At the PBEsol on r2SCAN+rVV10 geometries level, a Pbcn HfO2 (011) slab in vacuum (5 cation layers) (indexed on a 4.9 × 5.7 × 5.2 Å cell, bare) (remark: not checked against measurements) shows a ΔE_bulk of the parent phase relative to the m-phase (P21/c) of 133.1 meV per cation.